First-principles data

LAK on r²SCAN+rVV10 geometries predicts that W-site-doped 2H-WS<sub>2</sub> (P63/mmc) with an atomic ratio Ta/(W + Ta) of 4.17% (7.7×10²⁰ cm⁻³) (neutral dopants periodically arranged in the layered bulk, cell fixed to the undoped r2SCAN+rVV10 one, spin-orbit interaction omitted) (remark: the same calculation in HSE06 missed its lab check) has a free-hole optical mass m<sub>opt</sub> of 0.793 m0 and a bare free-carrier plasmon energy of 1.15 eV. r²SCAN on r²SCAN+rVV10 geometries gives S-site-doped 2H-MoS<sub>2</sub> (P63/mmc) with an atomic ratio P/(S + P) of 1% (3.7×10²⁰ cm⁻³) (neutral dopants periodically arranged in the layered bulk, cell fixed to the undoped r2SCAN+rVV10 one, spin-orbit interaction omitted) (remark: the same calculation in HSE06 missed its lab check) a free-hole optical mass m<sub>opt</sub> of 0.825 m0 and a bare free-carrier plasmon energy of 0.785 eV. r²SCAN gives silicon (space group Fd-3m) substitutionally doped with gallium to 7.7×10²⁰ atoms/cm³ (1.56 atomic percent) (non-SOC calculation, ordered array of neutral impurities, host at its undoped r2SCAN lattice constants) (remark: the same calculation in HSE06 missed its lab check) a free-hole optical mass m<sub>opt</sub> of 0.367 m0 and a bare free-carrier plasmon energy of 1.71 eV. TASK on r²SCAN+rVV10 geometries predicts that W-site-doped 2H-WSe<sub>2</sub> (P63/mmc) with an atomic ratio Ta/(W + Ta) of 3.12% (5.0×10²⁰ cm⁻³) (neutral dopants periodically arranged in the layered bulk, cell fixed to the undoped r2SCAN+rVV10 one, spin-orbit interaction omitted) (remark: the same calculation in HSE06 missed its lab check; the sampled k-points may miss some valleys) has a free-hole optical mass m<sub>opt</sub> of 0.859 m0 and a bare free-carrier plasmon energy of 0.899 eV. r²SCAN on r²SCAN+rVV10 geometries gives Se-site-doped 2H-MoSe<sub>2</sub> (P63/mmc) with an atomic ratio As/(Se + As) of 1.56% (5.0×10²⁰ cm⁻³) (neutral dopants periodically arranged in the layered bulk, cell fixed to the undoped r2SCAN+rVV10 one, spin-orbit interaction omitted) (remark: the same calculation in HSE06 missed its lab check; the sampled k-points may miss some valleys) a free-hole optical mass m<sub>opt</sub> of 1.08 m0 and a bare free-carrier plasmon energy of 0.803 eV. TASK on r²SCAN geometries predicts that Si (Fd-3m) with In on 1.56% of the Si sites (7.7×10²⁰ cm⁻³) (periodic array of neutral dopants, at the undoped r2SCAN lattice, no spin-orbit coupling) (remark: the same calculation in HSE06 missed its lab check) has a free-hole optical mass m<sub>opt</sub> of 0.346 m0 and a bare free-carrier plasmon energy of 1.76 eV. LAK on r²SCAN geometries predicts that silicon (space group Fd-3m) substitutionally doped with boron to 7.7×10²⁰ atoms/cm³ (1.56 atomic percent) (non-SOC calculation, ordered array of neutral impurities, host at its undoped r2SCAN lattice constants) (remark: the same calculation in HSE06 missed its lab check) has a free-hole optical mass m<sub>opt</sub> of 0.383 m0 and a bare free-carrier plasmon energy of 1.67 eV. HSE06 on r²SCAN+rVV10 geometries gives 2H-WSe2 (P63/mmc) with Nb on 12.5% of the W sites (2.0×10²¹ cm⁻³) (bulk layered crystal, periodic array of neutral dopants, at the undoped r2SCAN+rVV10 lattice, no spin-orbit coupling) (remark: this method missed its lab check; the sampled k-points may miss some valleys) a free-hole optical mass m<sub>opt</sub> of 0.827 m0 and a bare free-carrier plasmon energy of 1.83 eV. HSE06 on r²SCAN+rVV10 geometries gives Nb-doped 2H-MoS<sub>2</sub> (P63/mmc, 12.5% of Mo sites substituted, 2.3×10²¹ cm⁻³) (neutral dopants periodically arranged in the layered bulk, cell fixed to the undoped r2SCAN+rVV10 one, spin-orbit interaction omitted) (remark: this method missed its lab check; the band is ill-defined at some k-points) a free-hole optical mass m<sub>opt</sub> of 0.828 m0 and a bare free-carrier plasmon energy of 1.96 eV. LAK on r²SCAN geometries gives Tl-doped SiGe (F-43m, 7.3×10²⁰ cm⁻³, 3.12% of Si sites substituted) (atomically ordered alloy, neutral dopants on a regular lattice, r2SCAN cell of the dopant-free crystal, SOC off) (remark: the same calculation in HSE06 missed its lab check; the mass is rough, as the band is strongly mixed) a free-hole optical mass m<sub>opt</sub> of 0.350 m0 and a bare free-carrier plasmon energy of 1.70 eV. r²SCAN predicts that silicon (space group Fd-3m) substitutionally doped with aluminum to 9.2×10²⁰ atoms/cm³ (1.85 atomic percent) (non-SOC calculation, ordered array of neutral impurities, host at its undoped r2SCAN lattice constants) (remark: the same calculation in HSE06 missed its lab check) has a free-hole optical mass m<sub>opt</sub> of 0.385 m0 and a bare free-carrier plasmon energy of 1.81 eV. HSE06 on r²SCAN geometries predicts that the P-4m2 phase of Si<sub>3</sub>Ge in which gallium substitutes for 12.5% of the germanium atoms (1.5×10²¹ dopants per cm³) (atomically ordered alloy, neutral dopants on a regular lattice, r2SCAN cell of the dopant-free crystal, SOC off) (remark: this method missed its lab check) has a free-hole optical mass m<sub>opt</sub> of 0.369 m0 and a bare free-carrier plasmon energy of 2.37 eV. HSE06 on r²SCAN geometries gives InP (space group F-43m) doped with Ge to 1.2×10²¹ cm⁻³ (6.25% substitution of P) (neutral dopant repeated periodically, cell clamped at the dopant-free r2SCAN+rVV10 lattice, SO coupling ignored) (remark: this method missed its lab check; the mass is rough, as the band is strongly mixed) a free-hole optical mass m<sub>opt</sub> of 0.498 m0 and a bare free-carrier plasmon energy of 1.84 eV. r²SCAN on r²SCAN+rVV10 geometries predicts that 2H-WSe2 (P63/mmc) with Ta on 12.5% of the W sites (2.0×10²¹ cm⁻³) (bulk layered crystal, periodic array of neutral dopants, at the undoped r2SCAN+rVV10 lattice, no spin-orbit coupling) (remark: the same calculation in HSE06 missed its lab check; the sampled k-points may miss some valleys) has a free-hole optical mass m<sub>opt</sub> of 0.925 m0 and a bare free-carrier plasmon energy of 1.73 eV. TASK on r²SCAN geometries gives F-43m 3C-SiC with Al impurities filling 3.7% of the Si sites (N_Al = 1.8×10²¹ cm⁻³) (non-SOC calculation, ordered array of neutral impurities, host at its undoped r2SCAN lattice constants) (remark: the same calculation in HSE06 missed its lab check) a free-hole optical mass m<sub>opt</sub> of 0.747 m0 and a bare free-carrier plasmon energy of 1.82 eV. LAK on r²SCAN geometries gives GaN (P63mc) at a doping level of 2.7×10²¹ cm⁻³ (6.25% substitution of Ga by Be) (non-SOC calculation, ordered array of neutral impurities, host at its undoped r2SCAN lattice constants) (remark: the same calculation in HSE06 missed its lab check) a free-hole optical mass m<sub>opt</sub> of 1.52 m0 and a bare free-carrier plasmon energy of 1.58 eV.